First-principles data

[optB88-vdW//rev-vdW-DF2] adsorbed W(OH)F4 + adsorbed H → adsorbed WF4 + adsorbed H2O on Si-terminated tetragonal WSi2(112) (remark: this method puts whole depositions too far uphill): ΔE_rxn (species adsorbed separately) = 1.39 eV
[rev-vdW-DF2] elementary step SiHF3* + * → SiHF2* + F* on Rh(211) (remark: not checked against measurements): ΔE_rxn (species adsorbed separately) = 0.11 eV
[r2SCAN+rVV10] hydrogen-free a-SiOC containing 9 at.% carbon (Si42C10O64 cell), reaction Si-O + HCl → Si-Cl + H-O of one molecule with one Si-O bond, at one 1.66 Å bond picked as typical, with the attacked Si bonded to 3 O and 1 C, and the leaving O to 2 Si at an angle of 129° to the bond (remark: this method missed its lab check on reaction energies; the glass is a bond-switching model): reaction energy relative to the gas-phase molecule and the pristine glass (negative = exothermic) = 1.23 eV
[r2SCAN+rVV10//rev-vdW-DF2] reaction Rh(CH2CHCH2)* → Rh* + CH2CHCH2* on Si-terminated MnP-type RhSi(011) (axes b < a < c) (remark: this method puts whole depositions too far uphill): ΔE_rxn (species adsorbed separately) = 0.86 eV
[r2SCAN+rVV10] Ru(0001) at a terrace loading of 4.0 F/nm², etch step *RuOF2 + *F → RuOF3(g) (the Ru is an adatom, and takes F from the terrace), 1.01 nm² cell (remark: not checked against measurements): reaction energy to the adsorbed product in its lowest form found = 0.12 eV
[optB88-vdW//rev-vdW-DF2] reaction Al(N(CH3)2)(CH3)2* → Al(N(CH3)2)(CH3)* + CH3* on Mo(110) (remark: this method puts whole depositions too far uphill): ΔE_rxn (species adsorbed separately) = -0.42 eV
[r2SCAN+rVV10//rev-vdW-DF2] elementary step CH2CHCCH* + * → CHCHCCH* + H* on Cu(111) (remark: not checked against measurements): ΔE_rxn (species adsorbed separately) = 0.33 eV
[r2SCAN+rVV10//rev-vdW-DF2] the reaction COOH* → CO* + OH* on Si-terminated NiSi2(111) (remark: not checked against measurements): ΔE_rxn (species adsorbed separately) = -0.43 eV
[optB88-vdW//r2SCAN+rVV10] bare Pt(111), reaction Hf(NMe2)4 → C8H23HfN4* + H* (by C-H scission; Hf(NMe2)4 = tetrakis(dimethylamido)hafnium) at a full inhibitor layer of butanethiol (bound by BuSH → C4H9S* + ½ H2; 5.4 per nm²), 1.67 nm² cell (remark: not checked against measurements; a product has no bond to the surface, and might desorb; a surface atom is drawn up, over an unknown barrier): ΔE_r for forming the adsorbed products from the non-interacting reactants = 1.13 eV
[r2SCAN+rVV10] Si(001)-(2×1) with no spectator adsorbates around the reaction site, reaction I* + H* → HI(g) (recombinative desorption) at the two atoms of one dimer (Ge-I and Ge-H), 2.36 nm² cell (remark: not checked against measurements): reaction energy with products at infinite separation = 2.31 eV, reaction energy with products still adsorbed = 1.73 eV, desorption energy E_des (gaseous product) = 0.57 eV
[rev-vdW-DF2] the reaction CH3CC* → CH2CC* + H* on Si-terminated PtSi(011) (axes b < a < c) (remark: not checked against measurements): ΔE_rxn (species adsorbed separately) = -0.28 eV
[optB88-vdW//r2SCAN+rVV10] amorphous SiO2 with 4.1×10¹⁴ OH/cm², reaction nPrCOOH → C4H7O2* + H* (by O-H scission, opening one of the surface's Si-O bonds; nPrCOOH = butanoic acid), 1.45 nm² cell (remark: not checked against measurements; one patch of a glass that a learned potential made; the slab has a lower form): ΔE_r for forming the adsorbed products from the non-interacting reactants = -0.85 eV
[rev-vdW-DF2] CH2NH(ads) → CH2(ads) + NH(ads) on C54-phase TiSi2(111) with Si termination (remark: not checked against measurements): ΔE_rxn (species adsorbed separately) = -0.25 eV
[r2SCAN+rVV10//rev-vdW-DF2] the reaction Al(CH3)F* → AlF* + CH3* on Al-terminated γ-TiAl(110) (remark: this method puts whole depositions too far uphill; the slab's lower magnetic state isn't used): ΔE_rxn (species adsorbed separately) = 0.68 eV
[r2SCAN+rVV10//rev-vdW-DF2] dissociation of Mo(NH)F2* into MoF2* and NH* on Mo/N-terminated β-Mo2N(001) (remark: this method puts whole depositions too far uphill): ΔE_rxn (species adsorbed separately) = 0.25 eV
[rev-vdW-DF2] fragmentation of Ir(211)-bound SiH2OC(CF3)(CHC(CF3)(O)) into SiH2 and hexafluoroacetylacetonate (hfac) adsorbates, hfac: hexafluoroacetylacetonate (remark: not checked against measurements; a pose with a barely broken bond is lower): ΔE_rxn (species adsorbed separately) = -0.06 eV